Relaxed structures from a DFT study of randomly placed F atoms on Si sites in NiSi2 (Fm-3m); 2.9 per 100 lattice sites, or 4% of the Si sites

They can include metastable forms, forms that only their symmetry keeps from distorting, and reference structures, such as a clean host or a free molecule. Many lattices were held, and may come from another functional. Learned potentials proposed many of the starting structures, and made any amorphous part.

A periodic cell (6 F, 69 Ni and 132 Si atoms), relaxed in PBEsol with the lattice free:
207
Lattice="5.3644 -8.0114 8.059 -10.8123 -8.1238 -2.7433 8.0559 -8.0978 -10.8381" pbc="T T T"
Si -1.442 -14.922 -12.149
Ni -0.067 -16.287 -10.922
Ni 2.662 -13.474 -10.891
Ni -2.721 -13.537 -10.826
Ni 5.384 -10.765 -10.834
Ni 8.045 -8.105 -10.839
Si 1.321 -17.519 -9.551
Si -1.387 -17.538 -9.541
Si -4.091 -14.853 -9.542
Si -1.249 -14.861 -9.52
F 2.542 -14.8 -9.472
Si -1.376 -12.173 -9.495
Si 1.283 -12.177 -9.524
Si 3.972 -12.09 -9.484
Si 6.687 -12.14 -9.461
Si 4.013 -9.426 -9.481
Si 6.712 -9.438 -9.482
Ni -0.053 -18.895 -8.206
Ni -2.753 -16.184 -8.224
Ni -5.459 -13.546 -8.164
Ni 2.602 -10.733 -8.158
Ni 2.68 -16.231 -8.146
Ni -0.061 -13.448 -8.105
Ni -2.729 -10.805 -8.139
Ni 8.073 -10.776 -8.133
Ni 5.365 -8.083 -8.146
Ni 5.323 -13.312 -7.998
Si -1.433 -17.553 -6.869
Si 1.282 -17.499 -6.887
Si 4.04 -17.527 -6.873
Si -4.088 -14.852 -6.852
Si -1.399 -14.847 -6.868
Si 1.298 -14.846 -6.851
Si -6.812 -12.167 -6.872
Si 1.319 -20.188 -6.842
Si 3.977 -14.807 -6.784
Si 6.664 -14.823 -6.829
Si -4.111 -12.164 -6.847
Si -1.372 -12.131 -6.787
Si 1.304 -12.139 -6.794
Si 3.906 -12.093 -6.775
Si 6.718 -12.091 -6.779
Si 9.399 -12.117 -6.77
Si -4.085 -9.465 -6.815
Si -1.359 -9.485 -6.802
Si 1.294 -9.423 -6.789
Si 3.984 -9.413 -6.824
Si 6.709 -9.423 -6.809
Si 4.009 -6.716 -6.821
Ni 2.625 -18.804 -5.518
Ni -0.098 -16.213 -5.496
Ni 5.364 -16.184 -5.471
Ni -2.764 -13.495 -5.511
Ni 8.035 -13.491 -5.481
Ni -5.467 -10.811 -5.511
Ni 5.316 -10.761 -5.484
Ni -2.687 -8.187 -5.46
Ni 2.655 -8.072 -5.467
Ni 2.605 -13.467 -5.425
Ni 0.001 -10.795 -5.439
F -1.438 -19.186 -4.188
Si -1.414 -17.462 -4.15
Si 3.978 -17.494 -4.17
Si -4.109 -14.841 -4.171
Si -1.426 -14.833 -4.163
Si 1.252 -14.827 -4.158
Si 3.99 -14.821 -4.164
Si -6.821 -12.156 -4.172
Si -4.107 -12.155 -4.168
Si 6.649 -12.16 -4.16
Si 6.63 -9.356 -4.18
Si -4.08 -6.829 -4.15
Si 1.28 -20.187 -4.135
Si 6.639 -20.174 -4.143
Si 3.92 -20.138 -4.113
Si 1.28 -17.516 -4.134
Si 6.682 -17.465 -4.082
Si 9.402 -17.391 -4.072
Si 6.688 -14.818 -4.131
Si 9.398 -14.744 -4.071
Si 12.101 -14.74 -4.136
Si -1.383 -12.157 -4.147
Si 3.963 -12.111 -4.105
Si 9.374 -12.11 -4.108
Si -9.484 -9.465 -4.1
Si -6.809 -9.485 -4.13
Si -4.105 -9.466 -4.143
Si -1.357 -9.479 -4.105
Si 1.326 -9.448 -4.098
Si 4.013 -9.394 -4.117
Si -1.41 -6.764 -4.124
Si 1.308 -6.743 -4.115
Si 3.981 -6.73 -4.106
Si 1.285 -4.034 -4.09
Si 1.312 -12.125 -3.972
Ni 7.86 -10.728 -2.953
Ni 5.283 -18.786 -2.767
Ni -2.779 -16.213 -2.831
Ni 2.643 -16.147 -2.831
Ni -5.472 -13.494 -2.842
Ni -0.116 -13.531 -2.824
Ni 5.318 -13.496 -2.819
Ni 10.809 -13.429 -2.797
Ni -8.151 -10.849 -2.784
Ni -2.763 -10.828 -2.836
Ni 2.722 -10.706 -2.781
Ni -5.468 -8.14 -2.799
Ni -0.032 -8.078 -2.795
Ni 5.345 -8.031 -2.759
Ni -2.774 -5.4 -2.812
Ni 2.633 -5.374 -2.769
Ni 8.039 -16.085 -2.722
Ni 0.097 -18.817 -2.642
Si -1.412 -17.542 -1.471
Si -4.121 -14.838 -1.508
Si -1.425 -14.843 -1.484
Si 1.287 -14.758 -1.469
Si 3.952 -14.774 -1.462
Si -4.108 -12.147 -1.499
Si 6.64 -12.096 -1.465
Si -4.126 -9.505 -1.469
Si -1.322 -9.546 -1.504
Si 6.683 -9.423 -1.46
Si 1.311 -20.225 -1.414
Si 3.966 -17.458 -1.432
Si 6.64 -17.451 -1.444
Si 1.34 -17.435 -1.431
Si 6.682 -14.749 -1.409
Si 12.086 -14.736 -1.408
Si 9.379 -14.617 -1.407
Si -6.799 -12.167 -1.444
Si -1.356 -12.15 -1.444
Si 3.99 -12.105 -1.43
Si -9.462 -9.48 -1.412
Si -6.787 -9.468 -1.424
Si 1.32 -9.466 -1.416
Si 3.991 -9.389 -1.412
Si -4.102 -6.794 -1.427
Si -1.428 -6.783 -1.447
Si 1.277 -6.748 -1.428
Si 3.99 -6.706 -1.431
Si -1.421 -4.062 -1.404
Si 1.296 -4.065 -1.378
Si -6.797 -6.751 -1.338
Si -4.068 -4.076 -1.297
Ni -2.684 -8.297 -0.258
Ni -2.831 -13.506 -0.203
Ni -0.087 -16.202 -0.148
Ni 5.296 -16.106 -0.084
Ni 2.7 -13.495 -0.084
Ni -5.448 -10.855 -0.12
Ni -0.065 -10.758 -0.08
Ni 5.333 -10.717 -0.074
Ni 2.656 -8.014 -0.079
Ni 7.949 -13.409 -0.018
F 1.288 -12.148 0.018
Ni -0.083 -5.417 -0.047
Si -1.486 -14.869 1.138
Si -1.456 -17.475 1.229
Si 1.327 -14.891 1.176
Si -4.117 -14.776 1.238
Si -1.478 -12.184 1.173
Si -4.082 -9.469 1.232
Si -1.308 -6.855 1.204
Si 3.975 -14.752 1.287
Si 6.635 -14.753 1.27
Si -6.801 -12.104 1.253
Si -4.051 -12.114 1.251
Si 6.64 -12.054 1.287
Si 9.376 -12.059 1.263
Si 3.938 -12.04 1.294
Si -1.366 -9.484 1.278
Si 1.308 -9.414 1.287
Si 6.671 -9.382 1.272
Si 4.032 -9.338 1.252
F -3 -6.69 1.347
Si 1.315 -6.748 1.31
Si 3.997 -6.685 1.278
Si 1.285 -4.043 1.306
Ni -0.113 -13.745 2.359
Ni -2.796 -16.111 2.616
Ni -5.436 -13.428 2.583
Ni 5.319 -13.413 2.646
Ni -2.748 -10.791 2.591
Ni 5.371 -7.989 2.631
F 0.768 -12.01 2.681
Ni 7.99 -10.692 2.653
Ni 2.811 -10.523 2.706
Ni -0.077 -8.054 2.655
Ni 2.637 -5.363 2.654
Si -4.112 -14.744 3.994
Si -4.064 -12.085 3.985
Si 3.998 -12.035 3.961
Si -1.38 -9.541 4.004
Si 1.312 -9.308 4.024
Si 4.062 -9.274 4.046
Si 6.677 -9.349 4.006
Si 1.285 -6.7 3.995
Si 4.021 -6.652 4.008
Si -1.49 -14.81 4.071
F -1.082 -13.087 4.055
Si 1.469 -11.776 4.193
Ni 5.335 -10.702 5.364
Ni 2.673 -7.968 5.369
Ni -2.93 -13.463 5.475
Ni 0.038 -10.618 5.503
Si 4 -9.342 6.708

A periodic cell (6 F, 69 Ni and 132 Si atoms), relaxed in PBEsol with the lattice free:
207
Lattice="8.0921 8.0958 -5.4173 -10.7776 8.0798 -2.7147 0.0006 8.0457 13.4688" pbc="T T T"
Si -4.038 14.795 -6.781
Si -1.355 14.863 -6.745
Ni -2.673 13.466 -5.411
Ni 0.003 10.704 -5.339
Si -4.044 9.42 -4.053
Si 4.066 9.449 -4.11
Si 6.741 9.459 -4.098
Si -4.053 12.149 -4.069
Si -1.364 12.112 -4.064
Si 1.377 12.098 -4.082
Si -1.317 14.824 -4.107
Si -4.014 14.867 -4.147
Si 1.375 14.867 -4.095
Si 4.06 6.711 -4.043
Si -1.336 9.395 -4.019
Si 1.359 9.365 -4.049
Si 4.056 12.133 -4.041
F -6.761 12.213 -3.03
Ni 5.401 8.14 -2.765
Ni 0.036 13.461 -2.761
Ni -2.656 16.178 -2.757
Ni 2.662 5.414 -2.726
Ni -5.379 8.046 -2.679
Ni 0.012 8.039 -2.679
Ni -8.302 10.565 -2.696
Ni 2.693 10.719 -2.742
Ni -2.673 10.766 -2.709
Ni -5.23 13.672 -2.704
Si 1.346 3.944 -1.393
Si -1.319 4.004 -1.396
Si -4.029 4.055 -1.359
Si 4.071 6.755 -1.395
Si -6.783 9.42 -1.406
Si -4.035 9.425 -1.385
Si -1.333 9.417 -1.375
Si 1.354 9.405 -1.363
Si 4.048 9.41 -1.374
Si 6.748 9.444 -1.381
Si -1.317 12.118 -1.392
Si 1.373 12.099 -1.372
Si 4.061 12.059 -1.353
Si -4.026 12.178 -1.417
Si -1.33 14.818 -1.417
Si 1.291 14.81 -1.414
F 3.007 14.778 -1.433
Si -4.027 17.478 -1.38
Si -1.309 17.53 -1.406
Si -4.043 6.728 -1.32
Si -1.323 6.715 -1.313
Si 1.372 6.685 -1.335
Si -6.753 6.763 -1.284
Si -9.532 9.328 -1.335
Si -6.833 12.073 -1.317
Si -3.969 14.875 -1.338
Ni -2.665 8.095 -0.05
Ni -5.393 10.823 -0.104
Ni 0.047 16.166 -0.081
Ni -2.695 18.822 -0.056
Ni -2.675 2.728 0.002
Ni 0.003 5.339 -0.025
Ni -5.368 5.37 0.025
Ni -8.092 8.14 0.041
Ni 2.695 8.092 -0.011
Ni 5.406 10.695 0.001
Ni 0.003 10.768 -0.039
Ni -2.634 13.483 -0.036
Ni -5.377 16.149 0.019
Ni 2.686 13.277 0.117
Si 1.317 3.982 1.331
Si 1.325 6.716 1.326
Si 4.058 6.742 1.346
Si -4.014 6.759 1.323
Si -1.336 9.414 1.32
Si 1.362 9.429 1.326
Si -6.766 9.528 1.273
Si -3.99 9.483 1.253
Si -9.467 12.144 1.338
Si -6.746 12.129 1.325
Si -4.02 12.134 1.274
Si -1.303 12.136 1.311
Si 6.732 12.115 1.314
Si -6.772 14.787 1.311
Si -4.025 14.785 1.315
Si -1.278 14.818 1.301
Si 1.395 14.796 1.289
Si 4.045 14.783 1.328
Si -4.021 17.506 1.323
Si -1.317 17.501 1.288
Si 1.374 17.535 1.312
Si -1.334 20.196 1.301
Si -1.34 4.049 1.375
Si -1.338 6.714 1.366
Si 4.052 9.392 1.352
Si -9.422 9.464 1.355
Si 1.344 12.043 1.375
Si 4.102 12.066 1.359
Ni -5.405 8.264 2.479
Ni -2.79 21.509 2.517
Ni 0.032 8.11 2.619
Ni -2.66 10.816 2.624
Ni -2.665 16.129 2.634
Ni -0.02 18.833 2.621
Ni -0.01 2.678 2.722
Ni -2.703 5.322 2.662
Ni 2.675 5.375 2.668
Ni 2.725 10.733 2.714
Ni -8.08 10.822 2.694
Ni -5.385 13.432 2.655
Ni 5.411 13.438 2.694
Ni 0.058 13.476 2.664
Ni 2.673 16.173 2.658
Ni -5.374 18.852 2.663
F -2.57 6.718 4.004
Si 1.228 6.717 4.035
Si -6.701 9.438 3.985
Si -4.039 9.449 3.967
Si -1.347 9.375 3.998
Si 1.342 9.376 4.023
Si -4.025 12.08 3.997
Si -1.294 12.09 3.97
Si 1.386 12.124 4.014
Si 4.065 12.113 4.032
Si 6.734 12.093 3.988
Si -6.738 14.776 4
Si -4.012 14.779 3.97
Si -1.294 14.808 3.985
Si 1.385 14.846 4.011
Si 4.058 14.835 3.968
Si 6.751 14.884 3.973
Si -6.727 17.486 3.993
Si -4.021 17.49 3.976
Si -1.311 17.47 3.992
Si 1.392 17.616 4.012
Si -3.995 20.192 3.995
F -1.235 21.826 3.973
Si -1.355 4.057 4.074
Si 4.048 9.403 4.062
Si -9.434 12.116 4.057
Si -6.727 12.121 4.068
Si -1.269 20.074 4.077
Ni 0.036 10.786 5.321
Ni -2.627 13.434 5.287
Ni -5.362 16.133 5.297
Ni 5.342 16.131 5.346
Ni 2.695 8.034 5.384
Ni -2.771 8.089 5.364
Ni -5.382 10.779 5.37
Ni -8.081 13.453 5.365
Ni 2.724 13.471 5.359
Ni 0.028 16.152 5.359
Ni -2.71 18.789 5.351
Ni 2.764 18.815 5.418
Ni 0.011 5.345 5.461
Ni -0.011 21.401 5.742
Si -1.36 9.371 6.578
Si -3.926 14.841 6.598
Si -1.371 6.751 6.707
Si -4.041 9.387 6.718
Si 1.354 9.427 6.691
Si -3.961 12.062 6.651
Si -1.315 12.088 6.69
Si 1.367 12.109 6.701
Si 4.072 12.122 6.733
Si -6.67 14.745 6.663
Si -9.453 14.84 6.711
Si -1.309 14.78 6.683
Si 1.372 14.797 6.705
Si 4.098 14.783 6.714
Si 6.735 14.796 6.659
Si -6.692 17.517 6.661
Si -4.026 17.451 6.701
Si -1.325 17.48 6.703
Si 1.385 17.489 6.698
Si 4.093 17.486 6.704
Si -4.042 20.164 6.722
Si 1.328 6.72 6.758
Si -6.686 12.121 6.797
Si -1.371 20.072 6.779
Si 1.403 20.08 6.792
Ni -5.127 13.507 7.877
Ni 0.023 8.108 8.019
Ni -2.675 10.758 8.007
Ni 2.726 10.78 8.019
Ni 0.018 13.45 8.048
Ni -7.958 16.138 7.951
Ni 2.73 16.115 8.049
Ni -5.324 18.779 8.039
Ni 5.397 13.412 8.086
Ni -2.64 16.127 8.059
Ni 8.005 16.112 8.077
F -0.978 9.764 9.049
Si -6.493 14.976 9.17
Si -4.029 9.427 9.404
Si 1.464 9.381 9.416
Si -4.058 12.078 9.398
Si 1.37 12.079 9.417
Si -1.393 12.158 9.416
Si -3.985 14.779 9.408
Si -1.324 14.765 9.425
Si 1.366 14.777 9.407
Si -6.774 17.527 9.394
Si 4.052 12.076 9.514
F -6.922 13.385 9.554
Ni -0.005 10.724 10.71
Ni -2.682 13.479 10.809
Si 1.294 9.203 12.03
Si -1.347 9.361 12.071

A periodic cell (6 F, 69 Ni and 132 Si atoms), relaxed in PBEsol with the lattice free:
207
Lattice="-2.6371 -13.5492 0.0452 -10.7739 2.7822 -8.1304 5.3471 -2.6792 -13.4627" pbc="T T T"
F -7.766 -9.776 -20.518
Si -6.713 -6.729 -20.26
Si -6.723 -3.978 -20.258
Si -4.006 -1.281 -20.197
Si -6.594 -12.264 -20.114
Ni -2.719 -5.309 -18.851
Ni -5.389 -2.608 -18.891
Ni -5.343 -8.048 -18.82
Ni -5.238 -13.594 -18.735
Ni -7.874 -11.01 -18.719
Si -6.765 -6.721 -17.567
Si -6.755 -1.256 -17.57
Si -9.373 -12.162 -17.483
Si -6.665 -9.456 -17.463
Si -4.047 -9.433 -17.52
Si -4.047 -6.699 -17.523
Si -1.381 -6.681 -17.504
Si -6.717 -3.974 -17.547
Si -4.056 -3.971 -17.516
Si -1.365 -3.985 -17.498
Si -4.027 -1.33 -17.495
Si -6.595 -12.2 -17.421
Si -3.955 -12.167 -17.421
Si -1.284 -1.35 -17.449
Ni -5.387 -5.33 -16.193
Ni 0.002 -5.313 -16.169
Ni -8.04 -2.609 -16.221
Ni -5.381 0.015 -16.176
Ni -2.626 -13.512 -16.053
Ni -5.286 -10.808 -16.088
Ni 0 -10.795 -16.137
Ni -2.698 -8.055 -16.15
Ni -8.07 -7.998 -16.138
Ni -2.693 -2.666 -16.124
Si -9.384 -12.121 -14.852
Si -6.743 -9.427 -14.88
Si 1.234 -9.242 -14.918
Si -6.703 -6.687 -14.854
Si -6.756 -3.985 -14.865
Si -6.672 -12.167 -14.801
Si -3.991 -12.155 -14.759
Si 1.361 -12.082 -14.789
Si -9.414 -9.449 -14.85
Si -4.005 -9.426 -14.793
Si -1.357 -9.413 -14.804
Si -4.058 -6.691 -14.833
Si -1.375 -6.655 -14.818
Si 1.313 -6.663 -14.816
Si -4.066 -3.994 -14.807
Si -1.344 -3.995 -14.76
Si 1.365 -3.97 -14.792
Si -6.743 -1.289 -14.839
Si -4.059 -1.315 -14.813
Si -1.338 -1.326 -14.778
Si -1.28 -12.148 -14.728
Si -1.289 -14.795 -14.649
Si -9.308 -6.908 -14.617
Ni 2.565 -10.427 -13.658
Ni -8.015 -10.827 -13.498
Ni -2.657 -10.787 -13.454
Ni -5.399 -8.073 -13.519
Ni -0.074 -8.004 -13.463
Ni 2.683 -5.398 -13.453
Ni -8.102 -5.345 -13.549
Ni -2.729 -5.332 -13.467
Ni -5.429 -2.654 -13.48
Ni -8.068 0.083 -13.524
Ni -5.339 -13.521 -13.436
Ni -0.005 -2.667 -13.422
Ni 0.117 -13.462 -13.321
Si 1.405 -11.907 -12.274
Si -9.39 -3.897 -12.257
Si -6.695 -9.461 -12.158
Si -4.071 -9.449 -12.17
Si -6.793 -6.725 -12.161
Si -4.102 -6.693 -12.158
Si 4.053 -4.068 -12.152
Si -6.784 -4.012 -12.16
Si -6.744 -1.267 -12.157
Si -9.422 -1.249 -12.183
Si -1.265 -14.867 -12.055
Si -9.394 -12.15 -12.133
Si -6.693 -12.158 -12.119
Si -3.983 -12.156 -12.108
Si -1.284 -12.079 -12.054
Si -9.337 -9.538 -12.071
Si -1.411 -9.357 -12.122
Si 1.32 -9.338 -12.095
Si -1.417 -6.687 -12.099
Si 1.355 -6.733 -12.115
Si 1.314 -4.059 -12.11
Si -4.063 -3.995 -12.108
Si -4.071 -1.301 -12.132
Si -1.361 -1.323 -12.091
Si 1.456 -14.944 -12.036
Si -9.439 -6.709 -12.003
Si -1.368 -4.01 -11.997
Ni -10.805 -5.1 -11.031
Ni -2.63 -13.476 -10.796
Ni -10.711 -10.869 -10.769
Ni -5.344 -10.819 -10.788
Ni -0.115 -10.573 -10.79
Ni -8.008 -8.155 -10.828
Ni -2.827 -8.079 -10.85
Ni 2.751 -8.07 -10.782
Ni -5.47 -5.364 -10.844
Ni 0.01 -5.442 -10.803
Ni 2.711 -2.742 -10.835
Ni -8.063 -2.622 -10.82
Ni -2.761 -2.609 -10.792
Ni -5.404 0.081 -10.804
F 1.611 -12.148 -10.592
Si -4.196 -6.771 -9.508
Si -1.482 -6.701 -9.484
Si 1.373 -6.72 -9.459
Si -9.403 -4.09 -9.483
Si -6.759 -4.025 -9.458
Si -4.082 -4.043 -9.474
Si 1.349 -4.03 -9.467
Si -6.737 -1.284 -9.464
Si 1.398 -1.272 -9.535
Si -9.394 1.373 -9.463
Si -6.65 -12.165 -9.419
Si -3.961 -12.176 -9.429
Si -9.354 -12.128 -9.397
Si -1.241 -12.093 -9.379
Si -11.99 -9.456 -9.386
Si -9.328 -9.463 -9.437
Si -6.71 -9.462 -9.437
Si -4.042 -9.457 -9.403
Si 1.356 -9.384 -9.404
Si -1.44 -9.336 -9.421
Si -6.846 -6.746 -9.43
Si -9.376 -1.308 -9.449
Si -4.047 -1.299 -9.441
Si -1.308 -1.306 -9.446
F -11.1 -6.604 -8.601
F -1.285 -4.026 -8.455
Ni -0.048 -7.903 -8.225
Ni 0.035 -13.572 -8.056
Ni -2.708 -10.82 -8.104
Ni -5.422 -8.121 -8.078
Ni -2.96 -5.563 -8.105
Ni -10.712 -2.615 -8.116
Ni -5.44 -2.633 -8.124
Ni 0.191 -2.504 -8.122
Ni -8.028 0.062 -8.075
Ni -2.677 0.066 -8.132
Ni -10.684 2.705 -8.098
Ni -7.965 -10.85 -8.043
Ni -8.026 -5.336 -8.035
Ni -10.555 -8.36 -7.922
F -0.175 -9.386 -6.857
Si -1.43 -6.726 -6.78
Si 1.353 -6.745 -6.789
Si -1.359 -4.154 -6.752
Si -4.157 -4.118 -6.846
Si -9.433 -4.036 -6.772
Si 1.374 -3.978 -6.796
Si -9.389 -1.3 -6.762
Si -4 -1.333 -6.811
Si -1.308 -1.325 -6.753
Si -6.61 -12.174 -6.696
Si -3.961 -12.164 -6.691
Si -1.287 -12.12 -6.71
Si -6.639 -9.479 -6.689
Si -3.936 -9.446 -6.727
Si -9.338 -6.805 -6.676
Si -6.769 -6.763 -6.735
Si -4.122 -6.825 -6.684
Si -6.738 -4 -6.736
Si -6.698 -1.302 -6.733
Si 1.356 -1.25 -6.666
Si -6.643 1.347 -6.727
Si -9.265 -9.535 -6.629
Ni -2.741 -2.847 -5.686
Ni 0.061 -5.326 -5.479
Ni -5.44 -5.394 -5.362
Ni -5.288 0.008 -5.376
Ni -2.64 -13.468 -5.343
Ni -5.309 -10.807 -5.334
Ni -7.976 -8.155 -5.29
Ni -2.725 -8.052 -5.321
Ni 0.095 -11.05 -5.142
Si -1.369 -6.591 -4.154
Si -4.025 -3.99 -4.151
Si -1.275 -9.465 -4.114
Si -1.318 -3.949 -4.11
Si -4.045 -1.413 -4.136
Si -6.649 -9.493 -3.983
Si -3.934 -9.493 -3.994
Si -6.701 -6.76 -4.001
Si -4.041 -6.71 -4.036
Si 1.24 -1.363 -4.045
F -2.349 -1.286 -3.952
Si -6.61 -12.176 -3.943
Si -1.329 -12.245 -3.894
Si -3.922 -12.127 -3.934
Ni -2.716 -5.274 -2.753
Ni 0.065 -2.762 -2.639
Ni -2.559 -10.78 -2.542
Ni -2.637 0.212 -2.485
Si -1.484 -9.053 -1.624
Si -1.282 -6.58 -1.445
Si -1.315 -4.021 -1.355
Si -1.281 -1.344 -1.342
Si -3.846 -12.144 -1.192
